First-principles data

Ba2GeO4 (P21/c), on the lattice of Sr2GeO4 by HSE -> calculated band gap 6.53 eV
C6H11I3N2O (P21/c) by B3LYP -> calculated band gap 3.23 eV
ordered NbFeRuAl0.75Ga0.25 (P-43m, no. 215) by vdW-DF-cx -> calculated band gap 0.00 eV
ordered Ta2.5Nb0.5Si2 (P4/m, no. 83) by LDA -> calculated band gap 0.00 eV
B6NP5 (Pmm2), -3% biaxial strain in the (001) plane by HSE -> calculated band gap 1.47 eV
CdLa2MnO6 (R3, no. 146), R3 order with 71% unlike pairs by PBEsol+DMFT -> calculated band gap 2.60 eV
Mo5CuAl4 (P4/mmm, no. 123) by GGA-PBEsol -> calculated band gap 0.00 eV
Pd7In (I4/mmm, no. 139) by OFR2 -> calculated band gap 0.00 eV